First-principles data

When a substitutional Ge impurity at the P site in ZnIn4P4S in R3m, No. 160 is calculated with the study of a defect (r2SCAN+rVV10, against HSE06's band edges), the mid-gap defect formation energy in the most favourable chemical-potential limit is 0.56 eV.

We ran the study of a defect (r2SCAN+rVV10, against HSE06's band edges, with one trapped carrier's self-interaction removed) on As on Se's site in Mg2Cd3Se5 in I-4m2 and found that its mid-gap defect formation energy in the most favourable chemical-potential limit is 0.93 eV.

When a substitutional Sn impurity at the As site in Ba3TaAs3O in Pnma, No. 62 is calculated with the study of a defect (r2SCAN+rVV10, against HSE06's band edges, with one trapped carrier's self-interaction removed), the mid-gap defect formation energy in the most favourable chemical-potential limit is 1.37 eV and the mid-gap defect formation energy minimised over sites and allowed chemical potentials is 1.37 eV.

When a substitutional Ge impurity at the As site in alpha-As4S4 is calculated with the study of a defect (r2SCAN+rVV10, against HSE06's band edges), the mid-gap defect formation energy in the most favourable chemical-potential limit is 0.86 eV.

We ran the study of a defect (r2SCAN, against HSE06's band edges) on interstitial S in In4Sn3O12 in P-1 and found that its mid-gap defect formation energy in the most favourable chemical-potential limit is -0.23 eV and its midgap interstitial formation energy E_form relative to the elemental phase is -0.37 eV.

We ran the study of a defect (r2SCAN+rVV10, against HSE06's band edges, with one trapped carrier's self-interaction removed) on Li on Cd's site in Mg2Cd3TeS4 in I-4m2 and found that its mid-gap defect formation energy in the most favourable chemical-potential limit is 0.16 eV and its mid-gap defect formation energy minimised over sites and allowed chemical potentials is 0.14 eV.

We ran the study of a defect (r2SCAN, against HSE06's band edges) on a substitutional Sn impurity at the Te site in alpha-TeO2 and found that its mid-gap defect formation energy in the most favourable chemical-potential limit is 2.27 eV.

When interstitial Na in PbS in Cmcm is calculated with the study of a defect (r2SCAN+rVV10, against HSE06's band edges), the mid-gap defect formation energy in the most favourable chemical-potential limit is 0.95 eV and the midgap interstitial formation energy E_form relative to the elemental phase is -0.31 eV.

We ran the study of a defect (r2SCAN, against HSE06's band edges, with one trapped carrier's self-interaction removed) on a missing Cu atom in Nd4Cu2O7 in C2/m, No. 12 and found that its mid-gap defect formation energy in the most favourable chemical-potential limit is -0.76 eV.

When a substitutional As impurity at the Se site in Nd3NSe3 in Pnma, No. 62 is calculated with the study of a defect (r2SCAN+rVV10, against HSE06's band edges), the mid-gap defect formation energy in the most favourable chemical-potential limit is 1.22 eV.

When Mo on the Zr site in ZrMo2O8 in C2/m, No. 12 is calculated with the study of a defect (r2SCAN+rVV10, against HSE06's band edges), the mid-gap defect formation energy in the most favourable chemical-potential limit is -0.29 eV.

We ran the study of a defect (r2SCAN+rVV10, against HSE06's band edges) on a substitutional vanadium impurity at the Ti site in TiNF in Pmmn, No. 59 and found that its mid-gap defect formation energy in the most favourable chemical-potential limit is 0.80 eV.